DFT results

At the r2SCAN level, Al7As5Sb2 in R3m shows a calculated smallest direct gap of 1.112 eV.

At the HISS level, PbSiP2 in I-42d (on the lattice of CdSiP2) shows a calculated band gap of 0.00 eV.

According to SevenNet-l3i5 (machine-learned potential), TaRh2 in Cmcm (-1.2% biaxial strain in the (010) plane) has a volume of 15.3 Å³/atom.

At the HSE06 level, BeHg3Te4 in I-42m shows a highest zone-centre vibration of the computed cell of 420.5 cm⁻¹.

According to PBEsol, TaNbPt in Fmmm has a longitudinal speed of sound in a polycrystal of 5.000 km/s, a transverse speed of sound in a polycrystal of 2.589 km/s and an elastic Debye temperature of 333.5 K.

At the AM05 level, ordered In0.25Ga0.75P0.75Sb0.25 in P3m1 (+1.6% biaxial strain in the (11-20) plane) shows an energy relative to the unstrained cell of 4.734 meV/atom and a mean in-plane stress, positive in tension of 2.147 GPa.

At the DD-RSH-CAM level, Ba2Sn3PbO6 in P1 shows a calculated band gap of 2.27 eV.

According to SevenNet-0 (machine-learned potential), Pb2HgSSe2 in P3m1 has a volume of 35.4 Å³/atom.

At the MACE-MPA-0 (machine-learned potential) level, V2NbNi in P4/mmm shows a bulk modulus of 171 GPa.

At the AM05 level, InAl2SbAs2 in P3m1 shows a mean electron mass of 0.05 m_e.

According to HSE06, InB3SbAs3 in Pm (remark: doubtful) has a calculated band gap of 0.25 eV.

At the PET-OMat-S (machine-learned potential) level, BeHgMgSe3 in Imm2 (remark: without LO-TO splitting) shows a top optical phonon of 468 cm-1.